Calculated properties

Compound	Space group	System	Method	Remark	Result
Lu-substituted GaN in the layered hexagonal phase, kept flat, with Lu at 33.3% cation-site occupancy	-	in-plane lattice fixed to that of wurtzite (0001) at -3% biaxial strain, one Ga$_{32}$Lu$_{16}$N$_{48}$ special quasirandom structure	r²SCAN	not checked against measurements	lattice constant a 3.264 Å; lattice constant c 5.889 Å
α-quartz SiO$_2$	P3$_2$21, no. 154	native O interstitial next to S substituting for O, charge -1, spin 1/2, about C1 symmetry, nucleus: O with 2 Si at 1.59 to 1.77 Å, part of the defect, 2.4 Å from the atom with the most spin	DD-PBE0 on HSE06 geometries	this charge is never the stable one; the sign means little, as η is near 1	quadrupole coupling eQVzz/h of ¹⁷O 4.12 MHz
clean (110) face of InAs	-	neutral Se atom on As's site, cell cross-section 1.57 nm² parallel to the surface	r²SCAN+rVV10	-	mean length of the Se atom's bonds to the host (in the top atomic layer) 2.69 Å; mean length of the Se atom's bonds to the host (in the second atomic layer) 2.74 Å; mean length of the Se atom's bonds to the host (in the third atomic layer) 2.77 Å; mean length of the Se atom's bonds to the host (in the fourth atomic layer) 2.74 Å; mean length of the Se atom's bonds to the host (in the sixth atomic layer) 2.74 Å
bare Rh(111)	-	I atom (bonded to 3 Rh of the surface) of reacted TiI4 (split into I3Ti (on Rh) and I (on Rh)), coverage 1.01 per nm²	PBEsol ΔSCF on r²SCAN+rVV10 geometries	not checked against measurements; other products may be lower	core-level I 3d5/2 binding-energy shift (relative to I bonded to Ti in gaseous titanium tetraiodide, after adding the adsorbate-free surface's work function) -1.11 eV
rhombohedral LaAlO3	R-3c	N on O's site next to Si on Al's site, charge 0, atom: N with 1 Si at 1.79 Å, 1 Al at 1.95 Å and 4 La at 2.52 to 2.77 Å, part of the defect	r²SCAN ΔSCF	such values missed their lab check	core-level N 1s binding-energy shift (relative to N on O's site at charge -1) 0.55 eV; initial-state part of the N 1s shift (relative to N on O's site at charge -1) 0.49 eV; final-state (screening) part of the N 1s shift (relative to N on O's site at charge -1) 0.06 eV
a-InGaZnO (In:Ga:Zn = 2:1:3)	-	In atom (neighbours O at 2.07, 2.20, 2.25 and 2.36 Å; H at 1.76 Å; nearest metal In at 3.29 Å; 1.76 Å from the defect) at an O vacancy holding two H (charge 0; as two H on metals; the missing O was bonded to 3 In and 1 Zn; nearest metals In at 2.0 Å, Zn at 2.3 Å, In at 2.5 Å, In at 2.5 Å and Zn at 2.6 Å)	r²SCAN	not checked against measurements; a learned potential made the glass; with the core hole its sign may differ	initial-state In 1s binding-energy shift (relative to its element's mean in the defect-free film) 0.49 eV; initial-state In 1s binding-energy shift (relative to the same atom without the defect) 0.25 eV
gas-phase dissociative ionization e⁻ + V(NtBu)Br3 → VBr3 + NtBu⁺ (rearranged) + 2 e⁻	-	-	PBE0-D3(BJ)//ωB97X-D3(BJ)	not checked against measurements; the double hybrid and the other functionals disagree	thermochemical threshold energy at 0 K 9.61 eV
hydroxylated monoclinic HfO$_2$($\bar{1}$11) surface (2.3 terminal OH/nm², 2.3 bridging OH/nm²)	-	surface O atom (bonded to 2 Hf, and to Sn of the adsorbate; accepting an H bond from O; 0.6 Å below the adsorbate-free surface's top heavy atom) beside intact adsorbed SnCl4, surface coverage 0.76 nm⁻²	HSE06 ΔSCF on r²SCAN+rVV10 geometries	its lab check passed, but had no case like this; a bond of the surface opens	core-level O 1s binding energy (from the vacuum level of the adsorbate-free surface, calibrated to one measured line) 535.90 eV; core-level O 1s binding-energy shift (relative to the substrate's own line) 0.70 eV
Fe	Im-3m	in shear on (110) along [001], other stresses relaxed	PBEsol	functionals differ widely for this metal; past the first instability in PBEsol	true shear stress (at 24.5% shear strain) 19.6 GPa; true shear stress (at 28% shear strain) 20.0 GPa; true shear stress (at 31.5% shear strain) 19.6 GPa; true shear stress (at 35% shear strain) 18.6 GPa
alpha-Al$_2$O$_3$	-	Tc substituting for Al, charge +3, spin 1/2, about C1 symmetry, nucleus: Al with 6 O at 1.84 to 1.95 Å, 3.35 Å from the atom with the most spin	HSE06	the isotropic part lacks core polarization	isotropic ²⁷Al hyperfine coupling a 8.09 MHz; axial ²⁷Al hyperfine coupling b (A∥ = a + 2b) 1.53 MHz
cubic In$_2$O$_3$	-	native O interstitial next to H at an interstitial site, μ$_{tot}$(q = +2) = 1 μB, μ$_{tot}$(q = +1) = 0 μB, q = +1 in a metastable atomic configuration	HISS	the pair isn't bound at some charges; this method missed its lab check	transition level above valence band (+2/+1) 1.09 eV; transition level below conduction band (+2/+1) 2.46 eV
quartz-type GeO$_2$	-	H at an interstitial site next to Hf substituting for Ge, charge 0, spin 1/2, about C1 symmetry, nucleus: O with 2 Ge at 1.73 to 1.78 Å, 1.78 Å from the atom with the most spin	r²SCAN on HSE06 geometries	this charge is never the stable one	quadrupole coupling eQVzz/h of ¹⁷O -7.63 MHz; net spin on the atom (in its Voronoi cell) 0.025 electrons